DFT results

- RhRbS2 (space group R-3m, rhombohedral): DFT (PBEsol) single-crystal elastic constant C33 91.81 GPa, single-crystal elastic constant C44 37.86 GPa, Voigt-Reuss-Hill Poisson ratio ν_VRH 0.268, polycrystalline P-wave velocity 4.902 km s⁻¹, S-wave velocity of the polycrystalline material 2.761 km s⁻¹, ΘD (elastic) 334.7 K
- V3ScB8 (space group P6/mmm, hexagonal): DFT (PBEsol) single-crystal elastic constant C33 477.6 GPa, single-crystal elastic constant C44 250.5 GPa, Voigt-Reuss-Hill Poisson ratio ν_VRH 0.143, polycrystalline P-wave velocity 11.21 km s⁻¹, S-wave velocity of the polycrystalline material 7.232 km s⁻¹, ΘD (elastic) 1176 K
- AgZrMg4 (space group P4/mmm, tetragonal): DFT (PBEsol) single-crystal elastic constant C33 65.30 GPa, single-crystal elastic constant C44 59.17 GPa, direction-averaged Drude plasma frequency 4.527 eV, in-plane Drude plasma frequency 5.196 eV, Drude plasma energy ħω_p along the c axis 2.736 eV, direction-averaged resistivity scaling figure of merit (ρ0λ) 14.61 10⁻¹⁶ Ω m²
- TiCr2SiC4 (space group P3m1): DFT (PBEsol) single-crystal elastic constant C33 267.2 GPa, single-crystal elastic constant C44 58.41 GPa, Voigt-Reuss-Hill Poisson ratio ν_VRH 0.357, polycrystalline P-wave velocity 8.183 km s⁻¹, S-wave velocity of the polycrystalline material 3.862 km s⁻¹, ΘD (elastic) 587.0 K